The Ag interstitial (Ag$_\text{i}$) in TiSn$_4$O$_{10}$ in P$\bar{1}$, No. 2 was studied in r²SCAN, against HSE06's band edges, where its defect's donor level, below the conduction-band bottom equals 0.03 eV and its defect's deepest level, from the nearer band edge equals 1.81 eV. Within r²SCAN, against HSE06's band edges, interstitial H in Y6Ge2SiS14 in P3 is found to have a defect's donor level, below the conduction-band bottom of 1.05 eV, a defect's acceptor level, above the valence-band top of 0.93 eV, a defect's deepest level, from the nearer band edge of 0.93 eV and a formation energy of interstitial H⁺ at the valence-band top of 0.51 eV. Within a hydrogen-like model (on r²SCAN's band mass), substitutional P on the Ge site (P$_\text{Ge}$) in Ba$_4$Zn$_4$Ge$_{19}$ in R3c, No. 161 (remark: a hydrogen-like estimate) is found to have a defect's donor level, below the conduction-band bottom of 0.01 eV and a defect's deepest level, from the nearer band edge of 0.01 eV. Within r²SCAN, against HSE06's band edges, substitutional Ni on the Cu site (Ni$_\text{Cu}$) in wurtz-stannite CZSiS is found to have a defect's donor level, below the conduction-band bottom of 1.99 eV, a defect's acceptor level, above the valence-band top of 1.91 eV, a defect's deepest level, from the nearer band edge of 0.76 eV, a peak energy of the acceptor's emission of 1.68 eV and a defect's classical barrier to capture of 3.18 eV. Within r²SCAN+rVV10, against HSE06's band edges, interstitial H in HgBe7Te8 in F-43m is found to have a defect's donor level, below the conduction-band bottom of 1.40 eV, a defect's acceptor level, above the valence-band top of 0.55 eV, a defect's deepest level, from the nearer band edge of 0.55 eV and a formation energy of interstitial H⁺ at the valence-band top of 1.65 eV. Within r²SCAN, against HSE06's band edges, the Cl interstitial (Cl$_\text{i}$) in kyawthuite (bismuth antimonate) in C2/c, No. 15 is found to have a defect's donor level, below the conduction-band bottom of 1.81 eV, a defect's acceptor level, above the valence-band top of 2.48 eV and a defect's deepest level, from the nearer band edge of 1.81 eV. Substitutional Zn on the In site (Zn$_\text{In}$) in diindium trisulfide (In$_2$S$_3$) in I4$_1$/amd, No. 141 was studied in r²SCAN, against HSE06's band edges, where its defect's donor level, below the conduction-band bottom equals 0.96 eV, its defect's deepest level, from the nearer band edge equals 0.91 eV, its defect's acceptor level, above the valence-band top equals 0.91 eV, its defect's classical barrier to capture equals 0.07 eV and its peak energy of the acceptor's emission equals 0.43 eV. Within r²SCAN, against HSE06's band edges, substitutional P on the S site (P$_\text{S}$) in LaScSeS$_2$ in Pnma, No. 62 is found to have a defect's donor level, below the conduction-band bottom of 1.85 eV, a defect's acceptor level, above the valence-band top of 0.75 eV, a defect's deepest level, from the nearer band edge of 0.75 eV, a peak energy of the acceptor's emission of 1.35 eV and a defect's classical barrier to capture of 0.97 eV. The H interstitial (H$_\text{i}$) in chalcopyrite copper gallium ditelluride was studied in r²SCAN+rVV10, against HSE06's band edges, where its defect's donor level, below the conduction-band bottom equals 0.87 eV, its defect's acceptor level, above the valence-band top equals 0.52 eV, its defect's deepest level, from the nearer band edge equals 0.52 eV and its formation energy of interstitial H⁺ at the valence-band top equals 1.56 eV. Within r²SCAN, against HSE06's band edges, the H interstitial (H$_\text{i}$) in thallium(I) astatide (TlAt) in Fm$\bar{3}$m, No. 225 is found to have a defect's donor level, below the conduction-band bottom of 1.19 eV, a defect's acceptor level, above the valence-band top of 1.02 eV, a defect's deepest level, from the nearer band edge of 1.02 eV and a formation energy of interstitial H⁺ at the valence-band top of 1.19 eV. Interstitial H in GeSiS4 in I-4 was studied in r²SCAN, against HSE06's band edges, where its defect's donor level, below the conduction-band bottom equals 1.20 eV, its defect's deepest level, from the nearer band edge equals 1.20 eV, its defect's acceptor level, above the valence-band top equals 2.39 eV and its formation energy of interstitial H⁺ at the valence-band top equals -0.50 eV. Substitutional Si on the P site (Si$_\text{P}$) in Ca$_2$P$_2$Se$_6$ in R$\bar{3}$, No. 148 was studied in r²SCAN+rVV10, against HSE06's band edges (remark: relaxed again to a c axis 10% shorter than its try's), where its defect's donor level, below the conduction-band bottom equals 3.16 eV, its dopant acceptor level above the valence-band top equals 0.73 eV and its defect's deepest level, from the nearer band edge equals 0.73 eV. Within r²SCAN, against HSE06's band edges, the H interstitial (H$_\text{i}$) in BeGa$_2$SiAs$_4$ in I$\bar{4}$, No. 82 is found to have a defect's donor level, below the conduction-band bottom of 0.89 eV, a defect's acceptor level, above the valence-band top of 0.80 eV, a defect's deepest level, from the nearer band edge of 0.80 eV and a formation energy of interstitial H⁺ at the valence-band top of 1.30 eV. The H interstitial (H$_\text{i}$) in HgCdTeSe in R3m, No. 160 was studied in a hydrogen-like model (on r²SCAN's band mass) (remark: a hydrogen-like estimate), where its defect's donor level, below the conduction-band bottom equals 0.00 eV and its defect's deepest level, from the nearer band edge equals 0.00 eV. The H interstitial (H$_\text{i}$) in perovskite SmInO$_3$ was studied in r²SCAN, against HSE06's band edges (remark: 4f levels left out), where its defect's donor level, below the conduction-band bottom equals 0.38 eV, its defect's acceptor level, above the valence-band top equals 3.86 eV, its defect's deepest level, from the nearer band edge equals 0.38 eV and its formation energy of interstitial H⁺ at the valence-band top, from H2 gas equals -1.62 eV. Within r²SCAN, against HSE06's band edges, Ni on Cu's site in KCuHgHfO4 in P2/m is found to have a defect's donor level, below the conduction-band bottom of 1.92 eV, a defect's acceptor level, above the valence-band top of 2.05 eV, a defect's deepest level, from the nearer band edge of 1.00 eV, a peak energy of the acceptor's emission of 1.53 eV and a defect's classical barrier to capture of 1.49 eV. The H interstitial (H$_\text{i}$) in wurtzite-stannite copper cadmium germanium sulfide was studied in r²SCAN, against HSE06's band edges, where its defect's donor level, below the conduction-band bottom equals 0.41 eV, its defect's deepest level, from the nearer band edge equals 0.41 eV, its defect's acceptor level, above the valence-band top equals 1.27 eV and its formation energy of interstitial H⁺ at the valence-band top equals 0.86 eV. The H interstitial (H$_\text{i}$) in Au$_3$TaSe$_4$ in P$\bar{4}$3m, No. 215 was studied in r²SCAN+rVV10, against HSE06's band edges, where its defect's donor level, below the conduction-band bottom equals 0.98 eV, its defect's acceptor level, above the valence-band top equals 0.32 eV, its defect's deepest level, from the nearer band edge equals 0.32 eV and its formation energy of interstitial H⁺ at the valence-band top equals 1.37 eV. Interstitial Cu in cotunnite HfO2 in Pnma was studied in r²SCAN, against HSE06's band edges, where its defect's donor level, below the conduction-band bottom equals 0.03 eV and its defect's deepest level, from the nearer band edge equals 1.87 eV. The H interstitial (H$_\text{i}$) in Ba$_3$Sr$_9$Bi$_4$I$_6$Br$_6$ in P4/mmm, No. 123 was studied in r²SCAN, against HSE06's band edges, where its defect's donor level, below the conduction-band bottom equals 1.23 eV, its defect's acceptor level, above the valence-band top equals 0.36 eV, its defect's deepest level, from the nearer band edge equals 0.36 eV and its formation energy of interstitial H⁺ at the valence-band top equals 1.14 eV. Within r²SCAN+rVV10, against HSE06's band edges, the Cl interstitial (Cl$_\text{i}$) in calcite-type aluminium orthoborate is found to have a defect's donor level, below the conduction-band bottom of 4.67 eV, a defect's acceptor level, above the valence-band top of 3.28 eV and a defect's deepest level, from the nearer band edge of 3.28 eV. The Au interstitial (Au$_\text{i}$) in zircon-type tantalum orthoborate was studied in r²SCAN, against HSE06's band edges, where its defect's donor level, below the conduction-band bottom equals 1.02 eV, its defect's acceptor level, above the valence-band top equals 4.26 eV and its defect's deepest level, from the nearer band edge equals 1.79 eV. Al on Ti's site in CaTi2O5 in Pbam was studied in r²SCAN, against HSE06's band edges, where its defect's donor level, below the conduction-band bottom equals 2.99 eV, its defect's deepest level, from the nearer band edge equals 1.30 eV and its defect's acceptor level, above the valence-band top equals 1.30 eV. The Cl interstitial (Cl$_\text{i}$) in BaSi$_5$BO$_2$N$_7$ in P1, No. 1 was studied in r²SCAN, against HSE06's band edges, where its defect's donor level, below the conduction-band bottom equals 3.32 eV, its defect's acceptor level, above the valence-band top equals 2.38 eV and its defect's deepest level, from the nearer band edge equals 2.38 eV. Within r²SCAN+rVV10, against HSE06's band edges, interstitial H in rhombohedral GeSe in R3m is found to have a defect's donor level, below the conduction-band bottom of 0.30 eV, a defect's acceptor level, above the valence-band top of 0.35 eV, a defect's deepest level, from the nearer band edge of 0.30 eV and a formation energy of interstitial H⁺ at the valence-band top of 1.25 eV. Tl on Pb's site in PbUO4 in Pbcm was studied in r²SCAN, against HSE06's band edges, where its defect's donor level, below the conduction-band bottom equals 2.21 eV, its dopant acceptor level above the valence-band top equals 0.93 eV and its defect's deepest level, from the nearer band edge equals 0.93 eV. Cd on In's site in InGa2Te3 in C2/m was studied in r²SCAN+rVV10, against HSE06's band edges, where its defect's donor level, below the conduction-band bottom equals 1.50 eV, its defect's acceptor level, above the valence-band top equals 0.30 eV, its defect's deepest level, from the nearer band edge equals 0.30 eV, its peak energy of the acceptor's emission equals 1.28 eV and its defect's classical barrier to capture equals 2.29 eV. The H interstitial (H$_\text{i}$) in AgAl$_5$S$_8$ in P4$_3$32, No. 212 was studied in r²SCAN, against HSE06's band edges, where its defect's donor level, below the conduction-band bottom equals 1.05 eV, its defect's acceptor level, above the valence-band top equals 1.14 eV, its defect's deepest level, from the nearer band edge equals 1.05 eV and its formation energy of interstitial H⁺ at the valence-band top equals 0.45 eV. Within r²SCAN, against HSE06's band edges, interstitial H in Li2MoO4 in R-3 is found to have a defect's donor level, below the conduction-band bottom of 1.75 eV, a defect's acceptor level, above the valence-band top of 5.23 eV, a defect's deepest level, from the nearer band edge of 1.75 eV and a formation energy of interstitial H⁺ at the valence-band top, from H2 gas of -2.28 eV. Within r²SCAN, against HSE06's band edges, substitutional Al on the Ti site (Al$_\text{Ti}$) in Rb$_2$LaTi$_2$O$_6$F in I4/mmm, No. 139 is found to have a defect's donor level, below the conduction-band bottom of 3.41 eV. The H interstitial (H$_\text{i}$) in wurtzite aluminum monophosphide in P6$_3$mc, No. 186 was studied in r²SCAN+rVV10, against HSE06's band edges, where its defect's donor level, below the conduction-band bottom equals 1.40 eV, its defect's acceptor level, above the valence-band top equals 1.27 eV, its defect's deepest level, from the nearer band edge equals 1.27 eV and its formation energy of interstitial H⁺ at the valence-band top equals 0.94 eV. The H interstitial (H$_\text{i}$) in MgIn$_4$SnTe$_4$I$_3$Br in P3m1, No. 156 was studied in r²SCAN+rVV10, against HSE06's band edges, where its defect's donor level, below the conduction-band bottom equals 1.10 eV, its defect's acceptor level, above the valence-band top equals 0.49 eV, its defect's deepest level, from the nearer band edge equals 0.49 eV and its formation energy of interstitial H⁺ at the valence-band top, from H2 gas equals 1.13 eV.